C<sub>3</sub>Cd<sub>2</sub>N<sub>6</sub>Sr in C2/m was studied in DFT-HSE06, where its computed band gap E<sub>g</sub> equals 3.76 eV.

Within HSE12, FeO<sub>3</sub>Pb in Pm-3m is found to have a computed band gap E<sub>g</sub> of 0.00 eV.